Within PBE0-D3(BJ)/SMD//B3LYP-D4, Si-Si bond cleavage in SiF<sub>3</sub>-SiH<sub>2</sub>SiH<sub>3</sub> (a cluster model of silicon) by HF<sub>2</sub>⁻ in aqueous solution (3 additional explicit waters, etchant concentration 1 mol/L, associative mechanism, alternative to the lowest-energy path located) (remark: this method missed its lab check; rough, as a constrained structure stands in for a saddle) is found to have a Gibbs energy barrier at 25 °C (largest rise from the reactants or any minimum reached first) of 61.0 kJ/mol.

Within PBE0-D3(BJ)/SMD//B3LYP-D4, H<sub>3</sub>PO<sub>4</sub>-mediated Ti–O bond scission in the TiO<sub>2</sub> model cluster Ti(OH)<sub>2</sub>F-OTi(OH)<sub>3</sub> in water (1 M etchant, 3 more waters treated explicitly, bond from the metal to the incoming group forms first) (remark: this method missed its lab check; the vibrations don't confirm a saddle; the metal has fewer neighbors than in many solids, so may react far more easily than its film; the metal may hold too few waters; ωB97M-V's barriers on metals are below measured ones; forms with a further bridge, which can be much lower, were left out) is found to have a Gibbs energy barrier at 25 °C (largest rise from the reactants or any minimum reached first) of 48.4 kJ/mol.

HF-mediated Si–N bond breaking with H<sub>3</sub>O⁺ participation in the Si(NH<sub>2</sub>)(OH)<sub>2</sub>-NHSiH<sub>3</sub> cluster model of SiN_x in aqueous media (3 extra explicit H2O, [preassociated etchant] = 1 M, associative mechanism) was studied in PBE0-D3(BJ)/SMD//B3LYP-D4 (remark: this method missed its lab check; probably overstates the barrier, as another protonated group would leave first; rough, as its top isn't a saddle; ωB97M-V's Si-N barriers are far below those from measured etch rates), where its Gibbs energy barrier at 25 °C (largest rise from the reactants or any minimum reached first) equals 22.9 kJ/mol and its log10 of the Eyring rate per bond in s⁻¹ (25 °C, 1 mol/L of preassociated etchant) equals 8.8.

the aqueous cleavage of the Sn-O bond of Sn(OH)3-OIn(OH)2(H2O) (a cluster model of an oxide of In, Ga, Zn or Sn, such as IGZO or ITO) by F⁻ (1 M etchant, 3 more waters treated explicitly, bond from the metal to the incoming group forms first) was studied in PBE0-D3(BJ)/SMD//B3LYP-D4 (remark: this method missed its lab check; the metal has fewer neighbors than in many solids, so may react far more easily than its film; the metal may hold too few waters; ωB97M-V's barriers on metals are below measured ones; forms with a further bridge, which can be much lower, were left out), where its Gibbs energy barrier at 25 °C (largest rise from the reactants or any minimum reached first) equals 44.4 kJ/mol and its log10 of the Eyring rate per bond in s⁻¹ (25 °C, 1 mol/L of etchant) equals 5.0.

the aqueous etch step in which H<sub>3</sub>PO<sub>4</sub> breaks the Si-O bond of the Al-silicate cluster SiF<sub>3</sub>-OAl(OH)<sub>2</sub>(H<sub>2</sub>O) (3 additional explicit H₂O, etchant at 1 mol L⁻¹, associative reaction path) was studied in LC-ωPBE-D3(BJ)/SMD//B3LYP-D4 (remark: this method missed its lab check; the metal has fewer neighbors than in many solids, so may react far more easily than its film; the metal may hold too few waters; forms with a further bridge, which can be much lower, were left out), where its Gibbs energy barrier at 25 °C (largest rise from the reactants or any minimum reached first) equals 43.7 kJ/mol and its log10 of the Eyring rate per bond in s⁻¹ (25 °C, 1 mol/L of etchant) equals 5.1.

the aqueous cleavage of the Ga-O bond of Ga(OH)2(H2O)-OGa(OH)2(H2O) (a cluster model of Ga2O3) by H2SO4 (3 further explicit waters, etchant at 1 mol/L, its parts already together, an alternative to the lowest path found, a path on which the metal first binds the new group) was studied in LC-ωPBE-D3(BJ)/SMD//B3LYP-D4 (remark: this method missed its lab check; the metal has fewer neighbors than in many solids, so may react far more easily than its film; the metal may hold too few waters; ωB97M-V's barriers on metals are below measured ones; forms with a further bridge, which can be much lower, were left out), where its Gibbs energy barrier at 25 °C (largest rise from the reactants or any minimum reached first) equals 55.0 kJ/mol.

Within r2SCAN-D4/SMD//B3LYP-D4, HF-mediated Hf–O bond scission in the HfO<sub>2</sub> model cluster HfF<sub>3</sub>-OHf(OH)<sub>3</sub> in water (1 M etchant, 3 more waters treated explicitly, bond from the metal to the incoming group forms first) (remark: this method missed its lab check; the metal has fewer neighbors than in many solids, so may react far more easily than its film; the metal may hold too few waters; ωB97M-V's barriers on metals are below measured ones; forms with a further bridge, which can be much lower, were left out) is found to have a Gibbs energy barrier at 25 °C (largest rise from the reactants or any minimum reached first) of 59.7 kJ/mol and a log10 of the Eyring rate per bond in s⁻¹ (25 °C, 1 mol/L of etchant) of 2.3.

the hydrolysis of the Si–C bond of Si(OH)<sub>3</sub>-CH<sub>3</sub> (a low-k organosilicate cluster model) in aqueous solution (+4 explicit H2O, pure H2O, direct, no adduct) was studied in r2SCAN-D4/SMD//B3LYP-D4 (remark: this method missed its lab check), where its Gibbs energy barrier at 25 °C (largest rise from the reactants or any minimum reached first) equals 183.6 kJ/mol and its log10 of the Eyring rate per bond in s⁻¹ (25 °C, in pure water) equals -19.4.

Within ωB97M-V/C-PCM//B3LYP-D4, the aqueous cleavage of the Si-Ge bond of SiH-Ge at a corner of a ten-atom cage cut from silicon and capped with H, as on a (111) face, with Si elsewhere (a cluster model of SiGe) by water (direct mechanism in pure water, no adduct, 3 extra explicit H2O, alternative to the lowest-energy path found) (remark: this method missed its lab check; rough, as a constrained structure stands in for a saddle; ωB97M-V's barriers for Ge and SiGe are far above those from measured etch rates) is found to have a Gibbs energy barrier at 25 °C (largest rise from the reactants or any minimum reached first) of 145.7 kJ/mol.

acidic H<sub>3</sub>O⁺-promoted hydrolysis of GeH<sub>2</sub>(OH)-GeH<sub>3</sub> in water breaking the Ge-Ge bond (cluster model of Ge) (3 more waters included explicitly, 1 mol dm⁻³ etchant, proceeds directly with no adduct) was studied in ωB97M-V/C-PCM//B3LYP-D4 (remark: this method missed its lab check; probably too high, as the hydronium must stay beside the bond; ωB97M-V's barriers for Ge and SiGe are far above those from measured etch rates), where its Gibbs energy barrier at 25 °C (largest rise from the reactants or any minimum reached first) equals 199.1 kJ/mol and its log10 of the Eyring rate per bond in s⁻¹ (25 °C, 1 mol/L of etchant) equals -22.1.

Within DLPNO-CCSD(T)/CBS//B3LYP-D4 plus ωB97M-V/SMD solvation, the aqueous oxidation of the Si-H bond of SiH(CH3)2-H (a cluster model of hydrogen-rich SiC or SiCO) by H2O2 (one-step oxidation pathway at c<sub>etchant</sub> = 1 M, model with 3 additional explicit H₂O) (remark: this method missed its lab check; another saddle is lower in this method) is found to have a Gibbs energy barrier at 25 °C (largest rise from the reactants or any minimum reached first) of 152.3 kJ/mol and a log10 of the Eyring rate per bond in s⁻¹ (25 °C, 1 mol/L of etchant) of -13.9.

Within ωB97M-V/C-PCM//B3LYP-D4, the breaking of the Si–O bond by aqueous H<sub>3</sub>PO<sub>4</sub> in a Si(NH<sub>2</sub>)(OH)<sub>2</sub>-OSiH<sub>3</sub> cluster representing silicon oxynitride (3 additional explicit waters, etchant concentration 1 mol/L, associative mechanism, alternative to the lowest-energy path located) (remark: this method missed its lab check; rough, as a constrained structure stands in for a saddle) is found to have a Gibbs energy barrier at 25 °C (largest rise from the reactants or any minimum reached first) of 68.2 kJ/mol.

Si–N bond scission by NH<sub>4</sub>⁺/HF<sub>2</sub>⁻ in water for the Si(NH<sub>2</sub>)(OH)<sub>2</sub>-NH<sub>2</sub> cluster model of silicon nitride (extra explicit H2O: 3, etchant: 1 mol/L, preassociated, mechanism: associative, path: alternative to lowest found) was studied in LC-ωPBE-D3(BJ)/SMD//B3LYP-D4 (remark: this method missed its lab check; ωB97M-V's Si-N barriers are far below those from measured etch rates), where its Gibbs energy barrier at 25 °C (largest rise from the reactants or any minimum reached first) equals 25.1 kJ/mol.

Si–O bond cleavage in Si(OH)F<sub>2</sub>-OSi(OH)<sub>3</sub> (SiO<sub>2</sub> cluster model) by HO<sub>2</sub>⁻ in aqueous solution with the anion's O–O bond left intact (3 additional explicit waters, etchant concentration 1 mol/L, associative mechanism, alternative to the lowest-energy path located) was studied in PBE0-D3(BJ)/SMD//B3LYP-D4 (remark: this method missed its lab check), where its Gibbs energy barrier at 25 °C (largest rise from the reactants or any minimum reached first) equals 80.5 kJ/mol.

the cleavage of the Si-H bond of Si(GeH<sub>3</sub>)<sub>3</sub>-H (a cluster model of SiGe) by F⁻ with NH<sub>4</sub>⁺ in aqueous solution (3 extra explicit H2O, [preassociated etchant] = 1 M, associative mechanism) was studied in r2SCAN-D4/SMD//B3LYP-D4 (remark: this method missed its lab check), where its Gibbs energy barrier at 25 °C (largest rise from the reactants or any minimum reached first) equals 92.9 kJ/mol and its log10 of the Eyring rate per bond in s⁻¹ (25 °C, 1 mol/L of preassociated etchant) equals -3.5.

the aqueous reaction in which H<sub>2</sub>O<sub>2</sub> combined with HF oxidizes the silicon–silicon bond of SiH(OH)<sub>2</sub>-SiH<sub>3</sub> (a molecular model of silicon) (microsolvated by 3 additional waters, 1 M etchant with its components preassociated, oxidation via a stepwise route) was studied in DLPNO-CCSD(T)/CBS//B3LYP-D4 plus ωB97M-V/SMD solvation (remark: this method missed its lab check), where its Gibbs energy barrier at 25 °C (largest rise from the reactants or any minimum reached first) equals 88.8 kJ/mol and its log10 of the Eyring rate per bond in s⁻¹ (25 °C, 1 mol/L of preassociated etchant) equals -2.8.

Within ωB97M-V/SMD//B3LYP-D4, the wet-etch step in which aqueous F⁻ breaks the Ga-N bond of the GaN cluster model GaF<sub>2</sub>(H<sub>2</sub>O)-NHGa(OH)<sub>2</sub>(H<sub>2</sub>O) (1 M etchant, 3 more waters treated explicitly, bond from the metal to the incoming group forms first) (remark: this method missed its lab check; the metal has fewer neighbors than in many solids, so may react far more easily than its film; the metal may hold too few waters; ωB97M-V's barriers on metals are below measured ones; forms with a further bridge, which can be much lower, were left out) is found to have a Gibbs energy barrier at 25 °C (largest rise from the reactants or any minimum reached first) of 60.6 kJ/mol and a log10 of the Eyring rate per bond in s⁻¹ (25 °C, 1 mol/L of etchant) of 2.2.

Within ωB97M-V/SMD//B3LYP-D4, neutral Si–N hydrolysis of SiF<sub>3</sub>-NHSiF<sub>3</sub> (Si3N4 cluster model) in water (extra explicit H2O: 3, medium: pure water, mechanism: associative) (remark: this method missed its lab check; ωB97M-V's Si-N barriers are far below those from measured etch rates) is found to have a Gibbs energy barrier at 25 °C (largest rise from the reactants or any minimum reached first) of 35.0 kJ/mol and a log10 of the Eyring rate per bond in s⁻¹ (25 °C, in pure water) of 6.7.

Within ωB97M-V/C-PCM//B3LYP-D4, the aqueous cleavage of the Si-Si bond of SiF3-SiH3 (a cluster model of silicon) by water (helped by H3PO4) (3 further explicit waters, etchant at 1 mol/L, associative path) (remark: this method missed its lab check) is found to have a Gibbs energy barrier at 25 °C (largest rise from the reactants or any minimum reached first) of 130.7 kJ/mol and a log10 of the Eyring rate per bond in s⁻¹ (25 °C, 1 mol/L of etchant) of -10.1.

Within ωB97M-V/SMD//B3LYP-D4, aqueous-phase Ge–O hydrolysis of Ge(OH)<sub>3</sub>-OSiH<sub>3</sub>, a cluster mimicking the oxide on SiGe, with H<sub>3</sub>O⁺ as the acid (6 additional explicit waters, etchant concentration 1 mol/L, associative mechanism, alternative to the lowest-energy path located) (remark: this method missed its lab check; probably too high, as the hydronium must stay beside the bond) is found to have a Gibbs energy barrier at 25 °C (largest rise from the reactants or any minimum reached first) of 48.3 kJ/mol.

Within LC-ωPBE-D3(BJ)/SMD//B3LYP-D4, the aqueous cleavage of the Si-C bond of Si(OH)3-CH3 (a cluster model of a low-k organosilicate) by HF2⁻ (2 further explicit waters, etchant at 1 mol/L, an alternative to the lowest path found, direct path with no adduct) (remark: this method missed its lab check) is found to have a Gibbs energy barrier at 25 °C (largest rise from the reactants or any minimum reached first) of 167.4 kJ/mol.

Within PBE0-D3(BJ)/SMD//B3LYP-D4, the aqueous cleavage of the Si-N bond of SiF2-NH in the ring SiF2NH(SiH2NH) (a cluster model of silicon nitride) by HF with H3O⁺ (3 further explicit waters, etchant at 1 mol/L, its parts already together, an alternative to the lowest path found, associative path) (remark: this method missed its lab check; a structure keeps a stray imaginary mode; ωB97M-V's Si-N barriers are far below those from measured etch rates) is found to have a Gibbs energy barrier at 25 °C (largest rise from the reactants or any minimum reached first) of 34.1 kJ/mol.

Within LC-ωPBE-D3(BJ)/SMD//B3LYP-D4, the aqueous cleavage of the Si-O bond of Si(CH3)F2-OSiH3 (a cluster model of a low-k organosilicate) by F⁻ (3 further explicit waters, etchant at 1 mol/L, associative path) (remark: this method missed its lab check; rough, as its top isn't a saddle) is found to have a Gibbs energy barrier at 25 °C (largest rise from the reactants or any minimum reached first) of 85.3 kJ/mol and a log10 of the Eyring rate per bond in s⁻¹ (25 °C, 1 mol/L of etchant) of -2.1.

Within ωB97M-V/C-PCM//B3LYP-D4, the aqueous cleavage of the W-O bond of WO2(OH)-OWO2OH (a cluster model of WO3) by H2PO4⁻ (3 further explicit waters, etchant at 1 mol/L, an alternative to the lowest path found, a path on which the metal first binds the new group) (remark: this method missed its lab check; the metal has fewer neighbors than in many solids, so may react far more easily than its film; the metal may hold too few waters; ωB97M-V's barriers on metals are below measured ones; forms with a further bridge, which can be much lower, were left out) is found to have a Gibbs energy barrier at 25 °C (largest rise from the reactants or any minimum reached first) of 52.6 kJ/mol.